Calculated properties

interstitial H atom in the vicinity of the a-HfO2/a-InGa3Zn2O8 interface, 6.3 Å into the amorphous InGa3Zn2O8 from interface 1, bonded to 1 O at charge +1, bonded to 1 Ga + 1 Zn at charge -1 / HISS (remark: one site in one model; one charge is only metastable; the glass itself may hold the carrier; includes a wider rearrangement of the stack; not converged with the cell's size; the same calculation in HSE06 missed its lab check) / +1/-1 CTL referenced to the VBM of amorphous InGa3Zn2O8: 4.35 eV
interstitial O atom in the vicinity of the a-Al2O3/a-InGa3Zn2O8 interface, 6.4 Å into the amorphous InGa3Zn2O8 from interface 2, bonded to 1 O at charge +2, bonded to 1 Ga + 2 In + 1 Zn at charge -2 / r2SCAN (remark: one site in one model; a metastable level in HSE06; the glass itself may hold the carrier; the defect moves or rebonds away from this site; the same calculation in HSE06 missed its lab check) / 0/-1 CTL referenced to the VBM of amorphous InGa3Zn2O8: 0.92 eV / -1/-2 CTL referenced to the VBM of amorphous InGa3Zn2O8: 0.31 eV